Calculated properties

Calculations on Na2NiF6 (space group Fm-3m, No. 225) with r²SCAN yield a volume of 11.5 Å^3/atom.